First-principles data

Task: estimate the DFT (r2SCAN) result for SrCa2Al2Ge2 (Immm).
Answer: Sr-4d N(EF) per eV per Sr atom 0.45, Ca-3d N(EF) per eV per Ca atom 0.22, Al-3p N(EF) per eV per Al atom 0.20, Ge-4s N(EF) per eV per Ge atom 0.001 and Ge-4p N(EF) per eV per Ge atom 0.15

Q: What does DFT (r2SCAN) give for La2IrAgC (P4/mmm)?
A: The absorption cross section per unit volume of a small sphere in water from 400 to 700 nm is 23 μm²/μm³ and the absorption cross section per unit volume of a small sphere in water from 700 to 1350 nm is 6.3 μm²/μm³.